rev-vdW-DF2//r2SCAN+rVV10 run on θ-phase TaN(0001) capped by one monolayer of NH in the next N positions, reaction N-H* + Ru(EtCp)2 → N-Ru(EtCp)* + EtCpH (Ru(EtCp)2 = bis(ethylcyclopentadienyl)ruthenium), 0.89 nm² cell (remark: r2SCAN+rVV10 missed its lab check on barriers; a structure isn't fully relaxed; crowded by its periodic images; its electronic state is in doubt) finished: activation barrier relative to the adsorbed state = 3.36 eV, transition-state energy relative to the separated reactants = 2.48 eV